Simulation summary

Calculations on IrRhP<sub>4</sub> in Pc with GGA-PBEsol yield a formation energy of -0.76 eV/atom. With r²SCAN, we obtain for Ag<sub>7</sub>CuAu in Cm a formation energy of 0.01 eV/atom. Calculations on Ir<sub>3</sub>Cu<sub>2</sub> in R-3m with GGA-PBEsol yield a formation energy of 0.09 eV/atom. With MS2, we obtain for Sn<sub>2</sub>Ge<sub>8</sub>Se<sub>3</sub>S<sub>3</sub>Te<sub>4</sub> in Amm2 (remark: doubtful: it includes the strain energy of another functional's geometry) a formation energy of -0.14 eV/atom. With SG4, we obtain for CsGeTaS5 in P-1 (remark: doubtful: it includes the strain energy of another functional's geometry) a formation energy of -0.84 eV/atom. Calculations on Sr<sub>2</sub>AgAu<sub>5</sub>Ga<sub>8</sub> in I4mm with MACE-MPA-0 (machine-learned potential) yield a formation energy of -0.42 eV/atom. With MS2, we obtain for Pb<sub>4</sub>SeS<sub>3</sub> in Cmmm (remark: doubtful: it includes the strain energy of another functional's geometry) a formation energy of -0.52 eV/atom. Calculations on ZrFe<sub>2</sub>OsB<sub>2</sub> in Cmmm with HSE (remark: doubtful: it includes the strain energy of another functional's geometry) yield a formation energy of -0.29 eV/atom. Calculations on MgSnGe<sub>2</sub>O<sub>7</sub> in C2 with HSE yield a formation energy of -1.91 eV/atom. With PET-OMat-S (machine-learned potential), we obtain for Mn3Rh in Pm-3m a formation energy of -0.11 eV/atom. With N12, we obtain for CeRuSn in C2/m (remark: doubtful: it includes the strain energy of another functional's geometry) a formation energy of -0.67 eV/atom. With rev-vdW-DF2, we obtain for Sn5PbO8 in P-1 a formation energy of -1.44 eV/atom. With r²SCAN, we obtain for W<sub>2</sub>Co<sub>2</sub>Cu<sub>3</sub>Ni in Fmmm a formation energy of 0.42 eV/atom. With optPBE-vdW, we obtain for YLu2Ni3In3 in Amm2 (remark: doubtful: it includes the strain energy of another functional's geometry) a formation energy of -0.50 eV/atom. Calculations on KGeF<sub>2</sub>I in P2<sub>1</sub>/m with DFT-LDA (remark: doubtful: it includes the strain energy of another functional's geometry) yield a formation energy of -2.08 eV/atom. With r2SCAN+rVV10, we obtain for Mg4PdAl in I422 (remark: doubtful: it includes the strain energy of another functional's geometry) a formation energy of -0.30 eV/atom. With DFT-LDA, we obtain for Ba<sub>2</sub>LuScAu<sub>2</sub>Te<sub>6</sub> in C2/m (remark: doubtful: it includes the strain energy of another functional's geometry) a formation energy of -1.17 eV/atom. Calculations on RhPt<sub>2</sub>Zn<sub>3</sub> in P4/mmm with r²SCAN yield a formation energy of -0.57 eV/atom. Calculations on Sn4GeSe10 in C2/m with DFT-LDA yield a formation energy of -0.28 eV/atom. Calculations on PdGeSe in Pca21 with DFT-LDA (remark: doubtful: it includes the strain energy of another functional's geometry) yield a formation energy of -0.45 eV/atom. With r2SCAN+D3(BJ), we obtain for Ti<sub>2</sub>SeS<sub>5</sub> in Pm a formation energy of -1.19 eV/atom. Calculations on Sr<sub>2</sub>CuSO<sub>2</sub> in Immm with vdW-DF-C09 yield a formation energy of -1.95 eV/atom. With r²SCAN, we obtain for Ta<sub>3</sub>Mn<sub>3</sub>Co<sub>3</sub>Al<sub>2</sub>Ga in Imm2 a formation energy of -0.28 eV/atom. With GGA-PBEsol, we obtain for Nb<sub>6</sub>Mo<sub>5</sub>Co in Immm a formation energy of -0.11 eV/atom.